According to r2SCAN, orthorhombic Hf₂GaC (Cmcm, #63) has a computed band gap E_g of 0.00 eV.
At the r2SCAN level, the (310) facet of orthorhombic Cu₂Al (Cmcm, #63) shows a surface energy σ of 1.54 J m⁻².
At the r2SCAN level, trigonal Ti₂₁Mo₇N₃₀ (P-31m, #162) (remark: the magnetic order is undecided) shows a magnetic moment per atom of 0.02 μB per atom.
According to HSE06, orthorhombic Ga₃AsS₃ (Pmn2₁, #31) has a computed minimum direct energy gap of 2.68 eV and a computed E_g (with SOC) of 2.52 eV.
According to r2SCAN, the (10-11) surface of HP-Bi2O3 (P31c) has a surface energy σ of 0.42 J m⁻².
According to r2SCAN, rhombohedral Sc₅Ti₃N₈ (R-3m, #166) has a modulus of rigidity of 189 GPa and an elastic modulus of 450 GPa.
According to r2SCAN+rVV10, orthorhombic NiTe₃ (Pnnm, #58) has a magnetic moment per atom of 0.00 μB per atom.
At the r2SCAN level, orthorhombic YCoGe₂ (Cmcm, #63) shows a density ρ of 6.95 g/cm^3, an energy above the convex hull of competing phases of 7 meV atom⁻¹, a cohesive energy of 4.76 eV/atom and a total density of states (TDOS) at E_F of 0.43 per eV per atom.